- plasma-free ALD of iridium on (111)-oriented iridium from successive doses of [(η⁵-C5H4Et)Ir(CO)2], O2 and H2, doses: 10 Pa for 2 s then 100 Pa for 10 s then 100 Pa for 10 s, with 5 s purges: a mean-field microkinetic model on rev-vdW-DF2 (worse than guessing on published processes) (remark: this model missed its lab check; the precursor already loosens a ligand as it lands; the model has no sink for the precursor's carbon, so any that stays limits growth; by-products leave only because the model's crowding weakens their binding; self-limited growth, with solid C favoured) net Ir GPC at 200 °C 0.36 atoms/nm²